First-principles data

Cu3N [P6_322] by PBE -> enthalpy of formation 0.46 eV/atom [measured: Cu3N (Pm-3m): formation enthalpy 17.8 kcal/mol, or 0.193 eV/atom (298 K)]
In2GaAlS6 [R3], R3 configuration, 50% heteroatomic pairs by r2SCAN+rVV10 (remark: doubtful: it includes the strain energy of another functional's geometry) -> enthalpy of formation -0.90 eV/atom
ZrSiC2 [P3m1] by PBE -> enthalpy of formation -0.07 eV/atom
Cs3YbF6 [Fm-3m] by r2SCAN+rVV10 -> enthalpy of formation -3.37 eV/atom
W2CrN3 [P-6m2] by SevenNet-l3i5 (machine-learned potential) (remark: not the ground state) -> enthalpy of formation -0.31 eV/atom
Na2LiGdGa8 [P6/mmm] by PBE+U -> enthalpy of formation -0.27 eV/atom
Ti2SiGeO8 [Imm2] by r2SCAN -> enthalpy of formation -2.81 eV/atom
Cs2O6BrCl [Cm] by SevenNet-l3i5 (machine-learned potential) -> enthalpy of formation -0.72 eV/atom
InAl5P6 [Pmm2] by optB88-vdW (remark: doubtful: it includes the strain energy of another functional's geometry) -> enthalpy of formation -0.66 eV/atom
Ni3AuInBi [P3m1] by PET-OMat-S (machine-learned potential) -> enthalpy of formation 0.05 eV/atom
Pt3Au [Pm-3m] by MACE-MPA-0 (machine-learned potential) -> enthalpy of formation 0.07 eV/atom
SnGeSi2O8 [Pm] by SevenNet-l3i5+D3(BJ) (machine-learned potential) -> enthalpy of formation -2.14 eV/atom